DFT results

monoclinic ordered Sn0.25Si0.125Ge0.625 (space group No. 8), +3% biaxial strain parallel to (001)
functional: DFT (LDA)
energy relative to the unstrained cell: 15.97 meV/atom
mean in-plane stress, positive in tension: 3.317 GPa

monoclinic BiLaNa2S3Te (space group No. 6)
functional: DFT-HSE06
calculated band gap: 2.4 eV

orthorhombic AgInZr2 (space group No. 65), constrained to the Zr2ZnIn lattice
functional: DFT-PBEsol
electron-phonon coupling constant λ: 0.631
electrons' mean free path at 300 K: 3.719 nm

orthorhombic GaLa2Pd (space group No. 38)
functional: DFT-HSE06
remark: doubtful: it includes the strain energy of another functional's geometry
formation energy: -0.8 eV/atom

orthorhombic Al2Co4InMn (space group No. 47)
functional: HLE17
magnetic moment: 0.8 μB/atom

tetragonal Al2N4SnZn (space group No. 121)
functional: DD-RSH-CAM
calculated band gap: 3.4 eV

orthorhombic AlIn3P3Sb (space group No. 25), +3% (100) biaxial strain, out-of-plane dimension fixed
functional: DFT-PBEsol
lowest optical phonon at the zone centre (negative if imaginary): 60.86 cm⁻¹

tetragonal CaCd2GeSi (space group No. 107)
functional: DFT-PBEsol
lowest optical phonon at the zone centre (negative if imaginary): 58.34 cm⁻¹

3R-AgAlO2, +2.4% biaxial strain parallel to (10-10)
functional: TM
energy relative to the unstrained cell: 15.38 meV/atom
mean in-plane stress, positive in tension: 9.103 GPa

orthorhombic AlNi2 (space group No. 36)
functional: DFT (LDA)
density of states within about 0.2 eV of the Fermi level: 0.705 states/eV per atom

triclinic LaO12Sc2Y5 (space group No. 1)
functional: MACE-MPA-0 (machine-learned potential)
shear modulus (Hill average): 59.70 GPa
Young's modulus (Hill average): 156.2 GPa
highest zone-centre vibration of the computed cell: 580.8 cm⁻¹
energy of mixing from Y3ScO6 and La3ScO6 in the R-3 structure: 6.435 meV/atom
Poisson's ratio (Hill average): 0.308
longitudinal speed of sound in a polycrystal: 6.667 km/s

rhombohedral BiO6Sr2Ta (space group No. 148)
functional: DFT-PBEsol
static dielectric constant: 138